Computed values

According to DFT (PBEsol), Nb<sub>5</sub>W<sub>2</sub> (No. 166) has a ρ(300 K) of 12.4 micro-ohm cm.
According to r2SCAN meta-GGA, ScAl<sub>2</sub>Si (No. 63) has a ρ(300 K) of 23.3 micro-ohm cm.
At the DFT (PBEsol) level, YAlGa (P-6m2) (remark: doubtful: it relaxed to a cell whose proportions differ from the given one's by over 8%) shows a ρ(300 K) of 26.6 micro-ohm cm.
At the DFT (PBEsol) level, Ca<sub>2</sub>Ir<sub>2</sub>GaSi (No. 99) shows a ρ(300 K) of 31.4 micro-ohm cm.
At the DFT (PBEsol) level, Zn<sub>3</sub>Si (No. 47) (cell parameters taken from Cu<sub>3</sub>Si) shows a ρ(300 K) of 3.4 micro-ohm cm.
According to r2SCAN meta-GGA, V<sub>5</sub>RuSi<sub>2</sub> (No. 115) (cell parameters taken from V<sub>5</sub>RuGe<sub>2</sub>) has a ρ(300 K) of 59.5 micro-ohm cm.
According to DFT (PBEsol), ZnTiTa (No. 129) has a ρ(300 K) of 27.8 micro-ohm cm.
According to DFT (PBEsol), Ti<sub>3</sub>TaGa<sub>2</sub>C<sub>2</sub> (No. 156) has a ρ(300 K) of 28.5 micro-ohm cm.
At the DFT (PBEsol) level, YMgAl (P-62m) shows a ρ(300 K) of 84.9 micro-ohm cm.
At the r2SCAN meta-GGA level, MoIr (No. 38) shows a ρ(300 K) of 34.5 micro-ohm cm.
According to r2SCAN meta-GGA, Ta<sub>3</sub>Pd (No. 65) has a ρ(300 K) of 24.6 micro-ohm cm.
At the DFT (PBEsol) level, Hf<sub>3</sub>NbN<sub>4</sub> (No. 25) shows a ρ(300 K) of 63.8 micro-ohm cm.
At the DFT (PBEsol) level, Nb2Pd (I4/mcm) (remark: doubtful) shows a ρ(300 K) of 97.7 micro-ohm cm.
According to r2SCAN meta-GGA, Y<sub>2</sub>TiRh<sub>3</sub> (No. 123) (cell parameters taken from Sc<sub>2</sub>TiRh<sub>3</sub>) has a ρ(300 K) of 30.4 micro-ohm cm.
At the DFT (PBEsol) level, NiCuAs (F-43m) (remark: doubtful) shows a ρ(300 K) of 29.0 micro-ohm cm.
At the DFT (PBEsol) level, Zr<sub>3</sub>Ti<sub>3</sub>Ge<sub>2</sub>P (No. 189) (remark: doubtful) shows a ρ(300 K) of 43.3 micro-ohm cm.